{"compound": "CaZn₃Cr₄O₁₂", "space_group": "Im3̄", "method": "PBE+U", "ΔEf [eV/atom]": -2.04}
{"compound": "ordered Sn₀.₅Ge₀.₂₅Si₀.₂₅O₂", "space_group": "Cmm2", "method": "SCAN", "remark": "doubtful: it includes the strain energy of another functional's geometry", "ΔEf [eV/atom]": -2.07}
{"compound": "Cr₂AlNbS₆", "space_group": "R3", "method": "DFT (PBEsol)", "ΔEf [eV/atom]": -0.88}
{"compound": "Sn5C3Ge2", "space_group": "R3m", "method": "DFT-LDA", "ΔEf [eV/atom]": 0.45}
{"compound": "Ni5Ge2Al3", "space_group": "P4/mmm", "method": "DFT (PBE)", "ΔEf [eV/atom]": -0.43}
{"compound": "Y2LuScO6", "space_group": "P3m1", "system": "P3m1 order with 10% unlike pairs", "method": "DFT (PBE)", "ΔEf [eV/atom]": -3.51}
{"compound": "Mo₃VS₅Se₃", "space_group": "P3m1", "method": "r2SCAN+rVV10", "remark": "doubtful: it includes the strain energy of another functional's geometry", "ΔEf [eV/atom]": -0.95}
{"compound": "PtNi₃GeSi₃", "space_group": "Pm", "method": "r2SCAN meta-GGA", "remark": "doubtful: it includes the strain energy of another functional's geometry", "ΔEf [eV/atom]": -0.47}
{"compound": "LiSrGaP₂", "space_group": "I4̄m2", "method": "PET-OMat-S (machine-learned potential)", "ΔEf [eV/atom]": -0.78}
{"compound": "Pb₂TiNbO₆", "space_group": "P4/mmm", "method": "DFT (PBE)", "remark": "doubtful: it includes the strain energy of another functional's geometry", "ΔEf [eV/atom]": -2.13}
{"compound": "ordered AlP₀.₅As₀.₅", "space_group": "R3m", "method": "PET-OMAD-S+D3(BJ) (machine-learned potential)", "ΔEf [eV/atom]": -0.43}
{"compound": "Cd2SeTe", "space_group": "R-3m", "method": "DFT-LDA", "ΔEf [eV/atom]": -0.34}
{"compound": "Ta2NbCo3Ge3", "space_group": "Ima2", "method": "DFT (PBE)", "ΔEf [eV/atom]": -0.35}
{"compound": "CdO", "space_group": "Fm-3m", "measured": "formation enthalpy -61.7 kcal/mol (monteponite, 298 K)", "method": "r2SCAN meta-GGA", "ΔEf [eV/atom]": -1.26}
{"compound": "4H-SiC", "space_group": "P63mc", "system": "started as P63mc", "measured": "formation enthalpy -66.6 kJ/mol (4H)", "method": "DFT (PBEsol)", "ΔEf [eV/atom]": -0.27}
{"compound": "GaAl2BN4", "space_group": "Aem2", "method": "AM05", "remark": "doubtful: it includes the strain energy of another functional's geometry", "ΔEf [eV/atom]": -1.12}
{"compound": "AuAl", "space_group": "P2₁/m", "measured": "AuAl (phase not stated): formation enthalpy -18.5 kcal/mol (298 K)", "method": "revPBE+D3(BJ)", "remark": "doubtful: it relaxed to a cell whose proportions differ from the given one's by over 8%", "ΔEf [eV/atom]": -0.38}
{"compound": "HfGe₃O₈", "space_group": "Cmmm", "method": "DFT (PBE)", "ΔEf [eV/atom]": -2.03}
{"compound": "ordered ZnPbAs₁.₅P₀.₅", "space_group": "R3m", "method": "PW91", "remark": "doubtful: it includes the strain energy of another functional's geometry", "ΔEf [eV/atom]": 0.02}
{"compound": "BGaAl₂Sb₄", "space_group": "Cm", "method": "PET-MAD-S 1.6 (machine-learned potential)", "ΔEf [eV/atom]": -0.01}
{"compound": "AgLiTaNbO6", "space_group": "R3", "method": "r2SCAN meta-GGA", "remark": "doubtful: it includes the strain energy of another functional's geometry", "ΔEf [eV/atom]": -2.53}
{"compound": "Al₄N₃P", "space_group": "P6̄m2", "method": "PET-MAD-S 1.6 (machine-learned potential)", "remark": "doubtful: it includes the strain energy of another functional's geometry", "ΔEf [eV/atom]": -0.37}
{"compound": "Fe3CoPt3Ni5", "space_group": "Pmm2", "method": "r2SCAN meta-GGA", "remark": "doubtful: it includes the strain energy of another functional's geometry", "ΔEf [eV/atom]": -0.22}
{"compound": "GaSc₂BBi₄", "space_group": "P3m1", "method": "PET-OMat-S (machine-learned potential)", "ΔEf [eV/atom]": 0.25}